DFT results

Hf2Zr4TiVN4 [Imm2] / DFT (PBEsol) (remark: doubtful: the cell and its end members may not have kept one structure) / mixing enthalpy with respect to Amm2 HfZr2TiN2 and Amm2 HfZr2VN2 0.433 meV atom⁻¹